| crystal | space group | theory | result |
|---|---|---|---|
| tetragonal Ni2Ti2Mg | P4/mbm | DFT (r2SCAN) | absorption cross section per unit volume of a small sphere in water from 400 to 700 nm 14 μm²/μm³; absorption cross section per unit volume of a small sphere in water from 700 to 1350 nm 4.9 μm²/μm³ |
| C11H18CdO10 | P-1 | r2SCAN+rVV10 | K0 22 GPa |
| cubic Cd23Th6 | Fm-3m | DFT (r2SCAN) | thorium site moment 0.17 μB |
| Mg2Cu3Au4 | C2/m | DFT (r2SCAN) | average interband ε₂ between 800 and 2500 nm 43 |